- MoGa₂As₄ in P6̄m2, hexagonal: LDA total magnetic moment per atom 0.00 μB per atom
- Cr₂Ga₃Si in P4mm, tetragonal: r2SCAN total magnetic moment per atom 0.12 μB per atom
- NaFe₄N₄ in I4/m, tetragonal: PBEsol total magnetic moment per atom 0.00 μB per atom
- SrLaFeTiSiN₃ in P4/nmm, tetragonal: r2SCAN (remark: the magnetic order is undecided) total magnetic moment per atom 0.24 μB per atom
- Cr₂(CO₃)₃ in P3̄c1, trigonal: r2SCAN+U+rVV10 total magnetic moment per atom 0.00 μB per atom
- Zr₃Nb₄N₈ in Cm, monoclinic: r2SCAN total magnetic moment per atom 0.00 μB per atom
- CoB₂O₄ in C2/c, monoclinic: r2SCAN+U total magnetic moment per atom 0.00 μB per atom
- LaMo₃N₅ in P2₁, monoclinic: r2SCAN total magnetic moment per atom 0.00 μB per atom
- AlPO4 in P-6m2: r2SCAN total magnetic moment per atom 0.00 μB per atom
- Li₃CaV₃O₃H₉F₂₃ in P3, trigonal: HSE06 total magnetic moment per atom 0.00 μB per atom
- Fe₅Si₂S in I4/mmm, tetragonal: r2SCAN (remark: the magnetic order is undecided) total magnetic moment per atom 1.14 μB per atom
- Y₅C in C2/m, monoclinic: r2SCAN total magnetic moment per atom 0.00 μB per atom
- CuPO₄ in Pnma, orthorhombic: r2SCAN+U total magnetic moment per atom 0.00 μB per atom
- Cu2SnO4 in I41/amd: HSE06 total magnetic moment per atom 0.00 μB per atom
- SnRuTeO₇ in P2₁/c, monoclinic: r2SCAN+rVV10 total magnetic moment per atom 0.00 μB per atom
- CoNi2P in P-4: r2SCAN+rVV10 (remark: the magnetic order is undecided) total magnetic moment per atom 0.20 μB per atom
- Ba₂MgTeO₆ in Fm3̄m, cubic: r2SCAN total magnetic moment per atom 0.00 μB per atom
- NbAl₂C₃ in P3, trigonal: r2SCAN+rVV10 total magnetic moment per atom 0.05 μB per atom
- Ta2B2C in P-6m2: r2SCAN total magnetic moment per atom 0.00 μB per atom
- LaPrAl₂O₆ in R32, rhombohedral: r2SCAN (remark: 4f moments left out) total magnetic moment per atom 0.00 μB per atom
- Mg2HfAs in P3: r2SCAN+rVV10 total magnetic moment per atom 0.00 μB per atom
- MnFe₂Pd in P4/nmm, tetragonal: r2SCAN total magnetic moment per atom 1.46 μB per atom
- W3O4Se2 in P63/m: r2SCAN+rVV10 total magnetic moment per atom 0.00 μB per atom
- Ni₂Sb₂Te₅ in P3̄m1, trigonal: r2SCAN+rVV10 total magnetic moment per atom 0.00 μB per atom